DFT results

| Crystal | Functional | Interface energy E_int [J m-2] |
|---|---|---|
| Pb on top of Ge (110) | r2SCAN meta-GGA | 0.650 |
| TaSi2 on top of Ge (100) | r2SCAN meta-GGA | 1.58 |